Computed values

rhombohedral LuYAsSb (R3m), lattice fixed to that of LaYAsSb / DFT (PBEsol) / near-Fermi-level density of states (DOS, window half-width ≈ 0.2 eV) 0.147 states/eV per atom / Voigt–Reuss–Hill shear modulus 35.63 GPa / modulus of elasticity (Hill average) 84.38 GPa / elastic modulus C11 87.71 GPa / elastic modulus C12 19.29 GPa / elastic modulus C13 24.75 GPa
orthorhombic CrB, shear strain of +1.5% between the [001] and [100] directions / r²SCAN+rVV10 / near-Fermi-level density of states (DOS, window half-width ≈ 0.2 eV) 0.599 states/eV per atom / Fermi-surface average of vF 3.635 10⁵ m/s / E_strain 1.747 meV per atom / shear stress component 4.565 GPa
orthorhombic VRh (Cmmm), (001) biaxial strain, ε = -3% / DFT (PBEsol) / near-Fermi-level density of states (DOS, window half-width ≈ 0.2 eV) 0.788 states/eV per atom / Fermi-surface average of vF 2.621 10⁵ m/s / E_strain 37.20 meV per atom / average in-plane normal stress (+ tensile, − compressive) -15.01 GPa
tetragonal LuZn4 (I4/mmm) / DFT (r2SCAN) / near-Fermi-level density of states (DOS, window half-width ≈ 0.2 eV) 0.231 states/eV per atom / Voigt–Reuss–Hill shear modulus 29.18 GPa / modulus of elasticity (Hill average) 78.47 GPa / Poisson's ratio νH in the Hill approximation 0.344 / longitudinal wave speed cL in a polycrystal 3.745 km s⁻¹ / speed of sound (shear waves, polycrystal) 1.825 km s⁻¹
Sn3Ge (I-42d), on the lattice of Sn3Pb / DFT (PBEsol) / near-Fermi-level density of states (DOS, window half-width ≈ 0.2 eV) 0.552 states/eV per atom
tetragonal Zr5Mn3 (P4/mmm) / DFT (r2SCAN) / near-Fermi-level density of states (DOS, window half-width ≈ 0.2 eV) 1.027 states/eV per atom
Ca2Au2AsSb (P3m1) / hybrid DFT (HSE06) / near-Fermi-level density of states (DOS, window half-width ≈ 0.2 eV) 0.025 states/eV per atom
cubic W2CrMn (Fm-3m), lattice fixed to that of V2CrMn / DFT (r2SCAN) / near-Fermi-level density of states (DOS, window half-width ≈ 0.2 eV) 0.655 states/eV per atom / Fermi-surface average of vF 3.993 10⁵ m/s / Voigt–Reuss–Hill shear modulus 189.6 GPa / modulus of elasticity (Hill average) 504.0 GPa / elastic modulus C11 754.8 GPa / elastic modulus C12 359.2 GPa
orthorhombic ScSbSTe2 (Imm2) / AM05 / near-Fermi-level density of states (DOS, window half-width ≈ 0.2 eV) 0.462 states/eV per atom
tetragonal TiAuZn2 (P4/mmm) / SCAN+rVV10 / near-Fermi-level density of states (DOS, window half-width ≈ 0.2 eV) 0.791 states/eV per atom / Fermi-surface average of vF 4.105 10⁵ m/s
hexagonal Zr6GeSi (P-6m2) / optB88-vdW / near-Fermi-level density of states (DOS, window half-width ≈ 0.2 eV) 0.725 states/eV per atom
hexagonal MnS2 (P6_3mc) / rev-vdW-DF2 / near-Fermi-level density of states (DOS, window half-width ≈ 0.2 eV) 0.497 states/eV per atom / spin polarisation of the electronic states near the Fermi level -13.47 % / Voigt–Reuss–Hill shear modulus 16.81 GPa / modulus of elasticity (Hill average) 42.75 GPa / elastic modulus C11 84.56 GPa / elastic modulus C12 16.74 GPa
tetragonal CaMgTl2Al (I-4m2) / optPBE-vdW / near-Fermi-level density of states (DOS, window half-width ≈ 0.2 eV) 0.303 states/eV per atom
rhombohedral CsPtF6 (R-3m), uniaxial [1-100] strain of -3%, laterally clamped / DFT (PBEsol) / near-Fermi-level density of states (DOS, window half-width ≈ 0.2 eV) 1.600 states/eV per atom / E_strain 2.784 meV per atom / uniaxial stress (tension positive) -1.148 GPa
tetragonal Zr4TaN4 (I4/m) / BEEF-vdW / near-Fermi-level density of states (DOS, window half-width ≈ 0.2 eV) 0.323 states/eV per atom
orthorhombic Ta3W3Ru2 (Immm) / DFT (r2SCAN) / near-Fermi-level density of states (DOS, window half-width ≈ 0.2 eV) 0.965 states/eV per atom
trigonal Zr2TiCN2 (P3m1), shear strain of +1.2% between the [0001] and [1-100] directions / DFT (PBEsol) / near-Fermi-level density of states (DOS, window half-width ≈ 0.2 eV) 0.322 states/eV per atom / E_strain 1.003 meV per atom / shear stress component 2.336 GPa
C15 PuPt2 / DFT (r2SCAN) (remark: doubtful: the average over energy may be far from the value at the Fermi level itself, and can even change the other way) / near-Fermi-level density of states (DOS, window half-width ≈ 0.2 eV) 1.645 states/eV per atom
Fe5CoPt4 (Cmmm) / mBEEF / near-Fermi-level density of states (DOS, window half-width ≈ 0.2 eV) 0.726 states/eV per atom / spin polarisation of the electronic states near the Fermi level -55.98 % / largest on-site spin moment 3.179 μB
tetragonal LaY3Ag2 (P4/mmm), uniaxial [110] strain of +3.6%, laterally clamped / DFT (PBEsol) / near-Fermi-level density of states (DOS, window half-width ≈ 0.2 eV) 1.154 states/eV per atom / E_strain 8.601 meV per atom / uniaxial stress (tension positive) 2.880 GPa
tetragonal Hg2SSe (I4_1/amd) / DFT (PBEsol) / near-Fermi-level density of states (DOS, window half-width ≈ 0.2 eV) 0.486 states/eV per atom
rhombohedral Pd3C (R-3c) / MVS / near-Fermi-level density of states (DOS, window half-width ≈ 0.2 eV) 0.398 states/eV per atom
Al5N3As2 (Cm) / DFT (r2SCAN) / near-Fermi-level density of states (DOS, window half-width ≈ 0.2 eV) 0.031 states/eV per atom
hexagonal Pt5Cu (P-6m2) / HISS / near-Fermi-level density of states (DOS, window half-width ≈ 0.2 eV) 0.779 states/eV per atom